Calculated properties

Compound, Symmetry, Theory, Remark, Cell volume per atom [Å^3/atom]
VMnCoPd, "Pmmm, no. 47", r²SCAN, doubtful, 13.4